Calculated properties

1. amorphous HfO<sub>2</sub> surface bearing 6.7 OH groups per nm², iodoethane adsorbed, 1.19 nm² supercell, gas pressure 10 Pa: transition-state theory on HSE06-D3(BJ)//r2SCAN+rVV10 (remark: not checked against measurements; one patch of a glass that a learned potential made) log10(equilibrium coverage) of the molecularly adsorbed species at 250 °C, as a fraction of sites and with reactions neglected -3.2
2. amorphous SiO2 with 4.1 OH per nm², RuO4 adsorbed on a full inhibitor layer of acetic acid (bound by AcOH + OH* → C2H3O2* + H2O; 3.4 per nm²), 1.45 nm² cell, gas at 10 Pa: transition-state theory on r2SCAN+rVV10 (remark: not checked against measurements; one patch of a glass that a learned potential made; the slab has a lower form; with estimated vibrations) log10(equilibrium coverage) of the molecularly adsorbed species at 250 °C, as a fraction of sites and with reactions neglected -6.5
3. bare W(110), Mo(CO)6 adsorbed on a full inhibitor layer of bis(dimethylamino)dimethylsilane (bound by SiMe2(NMe2)2 → SiC4H12N* + C2H6N*; 1.3 per nm²), less one molecule per cell,, 1.48 nm² cell, gas at 10 Pa: transition-state theory on optB88-vdW//r2SCAN+rVV10 (remark: not checked against measurements; the adsorbed molecule has taken so much charge that it has all but reacted; with estimated vibrations) log10(equilibrium coverage) of the molecularly adsorbed species at 250 °C, as a fraction of sites and with reactions neglected 0.0
4. amorphous Al<sub>2</sub>O<sub>3</sub> surface bearing 7.2 OH groups per nm², MoO2Cl2 adsorbed on a full inhibitor layer of butyltrihydroxysilane (bound by Si(nBu)(OH)3 + OH* → SiC4H11O3* + H2O; 3.6 per nm²), 1.11 nm² supercell, gas pressure 10 Pa: transition-state theory on ωB97M-V//r2SCAN+rVV10 (remark: not checked against measurements; one patch of a glass that a learned potential made; the slab has a lower form; with estimated vibrations) log10(equilibrium coverage) of the molecularly adsorbed species at 400 °C, as a fraction of sites and with reactions neglected -6.2
5. amorphous Si<sub>3</sub>N<sub>4</sub> with 4.3 NH<sub>2</sub> and 4.3 NH per 100 Å² of surface, SiH3(NSi2H6) adsorbed, 1.16 nm² supercell, gas pressure 10 Pa: transition-state theory on r2SCAN+rVV10 (remark: not checked against measurements; one patch of a glass that a learned potential made; the slab has a lower form) log10(equilibrium coverage) of the molecularly adsorbed species at 250 °C, as a fraction of sites and with reactions neglected -7.5
6. clean (0001) facet of Ru, tricarbonyl(trimethylenemethane)ruthenium adsorbed on a full inhibitor layer of trimethylamine (bound by NMe3 → C3H8N* + ½ H2; 3.2 per nm²), 1.57 nm² supercell, gas pressure 10 Pa: transition-state theory on rev-vdW-DF2//r2SCAN+rVV10 (remark: not checked against measurements; it binds more strongly between the inhibitors; rates may be too high at low temperature; with estimated vibrations) log10(equilibrium coverage) of the molecularly adsorbed species at 250 °C, as a fraction of sites and with reactions neglected -8.9
7. clean (100) surface of TiN, bis(tert-butylimido)bis(dimethylamido)molybdenum adsorbed on a full inhibitor layer of bis(dimethylamino)dimethylsilane (bound by SiMe2(NMe2)2 → SiC4H12N* + C2H6N*; 1.1 per nm²), less one molecule per cell,, 1.78 nm² supercell, gas pressure 10 Pa: transition-state theory on rev-vdW-DF2//r2SCAN+rVV10 (remark: not checked against measurements; with estimated vibrations) log10(equilibrium coverage) of the molecularly adsorbed species at 250 °C, as a fraction of sites and with reactions neglected 0.0
8. bare Cu(111), (cyclopentadienyl)tris(dimethylamido)hafnium adsorbed on a full inhibitor layer of butyl(dimethylamino)dimethylsilane (bound by SiMe2(nBu)(NMe2) → SiC8H20N* + ½ H2; 1.3 per nm²), 1.48 nm² cell, gas at 10 Pa: transition-state theory on rev-vdW-DF2//r2SCAN+rVV10 (remark: not checked against measurements; with estimated vibrations) log10(equilibrium coverage) of the molecularly adsorbed species at 250 °C, as a fraction of sites and with reactions neglected -8.5